Calculated properties

Task: estimate the r2SCAN meta-GGA result for Co substituting for Rh (Co_Rh) in hexagonal La2RhAs2 [P6_3/mmc, hexagonal] (1 in every 6 substituted).
Answer: density of states within about 0.4 eV of the Fermi level 0.452 states/eV per atom, spin polarisation near the Fermi level -14.42 %, net spin moment of the cell 2.501 μB and largest spin moment on one atom 1.823 μB